Simulation summary

- bare W(110), reaction MoCl5 → MoCl4* + Cl* at a full inhibitor layer of butanethiol (bound by BuSH → C4H9S* + ½ H2; 6.1 per nm²), 1.48 nm² cell: r2SCAN+rVV10 (remark: not checked against measurements; the inhibitors move aside, over an unknown barrier; the top may be a constrained point on the way into the layer) transition-state energy (relative to the separated reactants) 1.73 eV, shift of the transition-state energy by the inhibitor (inhibited less uninhibited surface, each at its best site) 8.49 eV
- chlorinated monoclinic HfO2(-111) slab with a terminal Cl density of 2.3 nm⁻² and a bridging Cl density of 6.9 nm⁻², reaction Mo(PhEt)2 → Mo(PhEt)* + PhEt (Mo(PhEt)2 = bis(ethylbenzene)molybdenum), cell footprint 1.31 nm², gas pressure set to 10 Pa: transition-state theory on HSE06-D3(BJ)//r2SCAN+rVV10 (remark: r2SCAN+rVV10 missed its lab check on sticking probabilities; a lower path may exist; a spin crossing wasn't calculated; an electron probably moves on adsorption; includes the strain of a crowded layer; its electronic state is in doubt; the saddle may be that of another motion) log10 of the net rate per site in s⁻¹, ignoring competing reactions (150 °C) -9.1, log10 of the net rate per site in s⁻¹, ignoring competing reactions (250 °C) -7.5, log10 of the net rate per site in s⁻¹, ignoring competing reactions (350 °C) -6.4, log10 of the net rate per site in s⁻¹, ignoring competing reactions (450 °C) -5.5
- distorted bare cubic TaN(100) surface, reaction hexyne → C6H10* (in which its C bonds to the surface's N; hexyne = 3-hexyne), cell footprint 1.54 nm²: rev-vdW-DF2//r2SCAN+rVV10 (remark: not checked against measurements; a structure isn't fully relaxed; its electronic state is in doubt; the ideal slab's distortion is peculiar to this cell) reaction energy (from the separated reactants to the adsorbed products, with the surface annealed) -1.77 eV
- bare Cu(111), reaction Si(NCO)4 → Si(NCO)3* + NCO* at a full inhibitor layer of butanethiol (bound by BuSH → C4H9S* + ½ H2; 6.1 per nm²), less one molecule per cell,, 1.48 nm² cell: rev-vdW-DF2//r2SCAN+rVV10 (remark: not checked against measurements; a higher saddle may lie on the way; from a constrained structure, not a true saddle) transition-state energy (relative to the separated reactants) 2.39 eV, activation barrier (from the adsorbed state) 2.99 eV, shift of the transition-state energy by the inhibitor (inhibited less uninhibited surface, each at its best site) 1.80 eV
- methylated amorphous SiO2 (a model of SiOCH), with 2.8 Si-CH3 and 1.4 OH per nm², carrying the product of O-H* + Mo(PhEt)2 → O-Mo(PhEt)(PhEt·H)*, H2 adsorbed, 1.45 nm² cell: transition-state theory on HSE06-D3(BJ)//r2SCAN+rVV10 (remark: not checked against measurements; one patch of a glass that a learned potential made; the precursor's own reaction is doubtful; the slab may have a lower form) log10 of the rate constant of molecular desorption in s⁻¹ (150 °C) 12.9, log10 of the rate constant of molecular desorption in s⁻¹ (250 °C) 12.9, log10 of the rate constant of molecular desorption in s⁻¹ (350 °C) 12.9, log10 of the rate constant of molecular desorption in s⁻¹ (450 °C) 12.9
- bare Ru(0001), reaction Ir(MeCp)(chd) → C12H14Ir* + H* (by C-H scission; Ir(MeCp)(chd) = (1,3-cyclohexadiene)(methylcyclopentadienyl)iridium), 1.01 nm² cell: optB88-vdW//r2SCAN+rVV10 (remark: not checked against measurements) reaction energy (from the separated reactants to the adsorbed products, with the surface annealed) -3.23 eV
- pristine Pt(111), tris(acetylacetonato)ruthenium adsorbed, cell footprint 1.67 nm²: r2SCAN+rVV10 (remark: its electronic state is in doubt; the adsorbed molecule has a nearly broken bond) molecular adsorption energy (negative if bound) -3.05 eV
- TiN (100), bare, reaction [C4H9S]* + MoO2Br2 → Br* + [C4H9S]MoO2Br at a full inhibitor layer of butanethiol (bound by BuSH → C4H9S* + ½ H2; 5.6 per nm²), cell footprint 1.78 nm², gas pressure set to 10 Pa: transition-state theory on r2SCAN+rVV10 (remark: not checked against measurements; from a constrained structure, not a true saddle; the reference layer relaxed to a lower form; the top may be a constrained point on the way into the layer; with estimated vibrations) log10 of the prefactor of the reaction from the adsorbed state in s⁻¹ (400 °C) 11.5, log10 of the rate constant of the reaction from the adsorbed state in s⁻¹ (400 °C) -2.6
- amorphous Al2O3 with 7.2×10¹⁴ OH/cm², reaction O-H* + MoO2Cl2 → O-MoO2Cl* + HCl at a full inhibitor layer of butylsilane (bound by SiH3(nBu) + H* → SiC4H11* + H2; 2.7 per nm²), less one molecule per cell,, cell footprint 1.11 nm²: optB88-vdW//r2SCAN+rVV10 (remark: not checked against measurements; a higher saddle may lie on the way; an unconfirmed saddle; one patch of a glass that a learned potential made; the slab has a lower form) transition-state energy (relative to the separated reactants) -0.32 eV, activation barrier (from the adsorbed state) 0.39 eV
- Mo(110) with a (2×1) overlayer of 0.5 ML O in threefold hollow sites, reaction Hf(NMe2)4 → C8H23HfN4* + H* (by C-H scission, on the surface's metal atoms; Hf(NMe2)4 = tetrakis(dimethylamido)hafnium) at a full inhibitor layer of (dimethylamino)trimethylsilane (bound by SiMe3(NMe2) → SiC3H9* + C2H6N*; 1.1 per nm²), cell footprint 1.82 nm²: r2SCAN+rVV10 (remark: not checked against measurements; no path to this product was searched; the inhibitors move aside, over an unknown barrier) reaction energy (from the separated reactants to the adsorbed products) -1.90 eV
- Si-OH/Ge-H-terminated Si0.5Ge0.5(100), every dimer having OH on its Si and H on its Ge, on alternate sides of the row, reaction O-[C3H9Si]* + Hf(NMe2)4 → O-Hf(NMe2)3* + [C3H9Si]NMe2 (Hf(NMe2)4 = tetrakis(dimethylamido)hafnium) at a full inhibitor layer of (dimethylamino)trimethylsilane (bound by SiMe3(NMe2) + H* → SiC3H9* + C2H7N; 3.3 per nm²), less one molecule per cell,, cell footprint 1.22 nm², gas pressure set to 10 Pa: transition-state theory on ωB97M-V//r2SCAN+rVV10 (remark: not checked against measurements; from a constrained structure, not a true saddle; one random arrangement of the alloy; with estimated vibrations) log10 of the net rate per site in s⁻¹, ignoring competing reactions (150 °C) -23.4, log10 of the net rate per site in s⁻¹, ignoring competing reactions (250 °C) -20.2, log10 of the net rate per site in s⁻¹, ignoring competing reactions (350 °C) -18.0
- a-Si3N4 with an areal density of 4.3 per nm² for NH2 and 4.3 per nm² for NH, reaction N-H* + Ru(EtCp)2 → N-Ru(EtCp)* + EtCpH (Ru(EtCp)2 = bis(ethylcyclopentadienyl)ruthenium) at a full inhibitor layer of (3-aminopropyl)triethoxysilane (bound by APTES → SiC9H22NO3* + H*; 1.7 per nm²), less one molecule per cell,, cell footprint 1.16 nm²: ωB97M-V//r2SCAN+rVV10 (remark: not checked against measurements; an unconfirmed saddle; its edge-sharing tetrahedra may be unusually reactive; one patch of a glass that a learned potential made; the slab has a lower form) transition-state energy (relative to the separated reactants) 1.70 eV, activation barrier (from the adsorbed state) 3.09 eV, shift of the transition-state energy by the inhibitor (inhibited less uninhibited surface, each at its best site) -0.29 eV